Simulation summary

Task: estimate the PBE+D3(BJ) result for an isolated sheet of monoclinic TaMoS₄ in Cm (2 monolayers).
Answer: calculated E_gap 0.00 eV

Task: estimate the PBE result for Nb substituting for Ta (next to 6 N) in Ta3CN2 in P-6m2 (1 in 12).
Answer: energy of substitution -0.06 eV

Q: What does PBE give for a neutral Ga-site vacancy (V_Ga) in tetragonal ordered Ga₀.₅Al₀.₅P in P4̄m2 (supercell of 32 atoms)?
A: The avg. 1NN radial relaxation around the defect (+ outward, − inward) is -0.054 Å and the maximum atomic displacement in the host lattice is 0.055 Å.

Q: What does r²SCAN give for the (100) surface of α-Nb₂C in Pnma (10.9 Å thick film)?
A: The mean distance to the closest neighbouring atom is 2.146 Å, the distance between the top and bottom atomic planes of the slab is 9.544 Å and the minimum distance between any two atoms is 2.089 Å.

Task: estimate the r²SCAN+rVV10 result for the (112̄0) surface of hexagonal CoAg₂Sn₂ in P6̄m2 (8.8 Å thick film).
Answer: density of states within about 0.2 eV of the Fermi energy 0.577 states/eV per atom

Q: What does LDA give for an isolated sheet of rhombohedral ordered GaTe₀.₅Se₀.₅ in R3m (3 monolayers) (remark: doubtful)?
A: The electron affinity is 4.08 eV.

Q: What does LDA give for trigonal ordered Ta₀.₅Nb₁.₅Mo in P3̄m1 (remark: doubtful: it includes the strain energy of another functional's geometry)?
A: The mixing energy relative to TaNb and NbMo in the Pm3̄m structure is 5.491 meV per atom.

Task: estimate the MACE-MPA-0+D3(BJ) (machine-learned potential) result for monoclinic Hf₃Zr₃N₆SO₂ in Cm.
Answer: aggregate shear-wave velocity V_S 2.907 km/s and elastic Debye temperature θ_D 416.7 K

Task: estimate the PBE result for the (110) surface of CsCl-type IrAl (12.7 Å thick film).
Answer: electron work function 5.01 eV

Task: estimate the PBEsol result for a film with its surfaces parallel to the (101̄1) planes of ThCu₂ (with a thickness of about 10 Å).
Answer: electron work function 3.25 eV

Q: What does PBEsol+D3 give for substitutional Ge on the Ga site (Ge_Ga) (site 2 of 2) in monoclinic ordered In₀.₂₅Ga₀.₅Al₀.₂₅P in Cm (with 12.5% germanium)?
A: The calculated largest eigenvalue gap in the neighborhood of the Fermi level is 0.454 eV and the calculated energy gap between occupied and unoccupied states is 0.000 eV.

Task: estimate the r²SCAN+rVV10 result for a film with its surfaces parallel to the (001) planes of AgCl (~11 Å thick, outermost Ag replaced by K).
Answer: electron affinity 1.06 eV